Calculated properties

compound & space group & theory & result \\
\hline
Ag5 Pd6 Sn1 & P2/m, #10 & r²SCAN & states at the Fermi level per eV per atom of its element (Pd 4d) 0.16; states at the Fermi level per eV per atom of its element (Ag 4d) 0.047; states at the Fermi level per eV per atom of its element (Sn 5s) 0.062; states at the Fermi level per eV per atom of its element (Sn 5p) 0.35 \\
Cs3Tl(SeO4)2 & P-3m1 & r²SCAN & mean Bader charge (Cs) 0.90 e; mean Bader charge (Tl) 0.87 e; mean Bader charge (Se) 2.91 e; mean Bader charge (O) -1.17 e \\